Calculated properties

* bare W(110), C atom (bonded to 2 C and F, and to W of the surface; one of 2 alike) of intact adsorbed hexafluorobutadiene, coverage 0.88 per nm²: RPBE ΔSCF on r2SCAN+rVV10 geometries (remark: not checked against measurements; at best metastable, as a reacted form is lower) core-level C 1s binding-energy shift (relative to C bonded to 2 C and F in gaseous C4F6, after adding the adsorbate-free surface's work function) -3.31 eV
* single H2 molecule in an interstitial position in amorphous 1:2 In-Ga oxide: HSE06 (relaxed in HSE06) (remark: a learned potential made the glass; not checked against measurements) H2 migration barrier standard deviation (lowest single hop per site, over sites next to voids, defect charge 0) 0.48 eV